Calculated properties

- tetragonal HfZr2TiO8 [I-42m, #121]: MACE-MPA-0 (machine-learned potential) formation energy -3.47 eV per atom
- Ca2H3AsO6 [P-62m]: GGA-PBEsol formation energy -1.69 eV per atom
- Ta2Ru2RhCo3 [C2/m]: WC (remark: doubtful: it includes the strain energy of another functional's geometry) formation energy -0.25 eV per atom
- rhombohedral ZnHfO3 [R3c, #161]: GGA-PBE (remark: doubtful: it includes the strain energy of another functional's geometry) formation energy -2.67 eV per atom
- orthorhombic TaOSe [Cmmm, #65]: r²SCAN formation energy -1.66 eV per atom
- tetragonal NaBiTi2O6 (NBT) [P4mm, #99]: MACE-MPA-0+D3(BJ) (machine-learned potential) (remark: doubtful: it relaxed to a cell whose proportions differ from the given one's by over 8%) formation energy -2.63 eV per atom
- trigonal IrNi3Cu2Al4 [P3m1, #156]: PET-OMat-S (machine-learned potential) formation energy -0.39 eV per atom
- monoclinic Hf3CN2 [C2/m, #12], ordering with C2/m symmetry, 44% of pairs unlike: GGA-PBEsol formation energy -1.69 eV per atom